Simulation summary

According to r²SCAN ΔSCF on r²SCAN+rVV10 geometries, an O atom (in O3; bonded to O, and to Si of the surface) of reacted O3 (turned into CH3O3 (with CH3 from the slab, on Si)) on (101)-oriented α-cristobalite SiO$_2$ with 4.9 × 10¹⁴ surface Si-CH$_3$ groups/cm² (adsorbed at an areal density of 0.61/nm²) (remark: not checked against measurements; other products may be lower; less sure, as electrons probably drifted into a level that the hole pulls down) has a core-level O 1s binding-energy shift (relative to O bonded to O in gaseous O3) of -3.87 eV and a final-state (screening) part of the O 1s shift (relative to O bonded to O in gaseous O3) of -1.88 eV.

According to r²SCAN ΔSCF, an O atom (neighbours Ga at 1.82 Å (which has 4 O), Zn at 1.94 Å (4 O), Zn at 1.98 Å (4 O); 2.89 Å from the defect) at an O vacancy (charge +2; the missing O was bonded to 3 Ga; nearest metals Ga at 2.3 Å, Ga at 2.6 Å, Ga at 2.8 Å, Ga at 2.8 Å and Zn at 2.9 Å) in amorphous In-Ga-Zn-O (In:Ga:Zn = 1:3:2) (remark: not checked against measurements; a learned potential made the glass; without the cell's charged background, about 0.2 eV higher per unit of positive charge) has a core-level O 1s binding-energy shift (relative to its element's mean in the defect-free film) of 0.14 eV.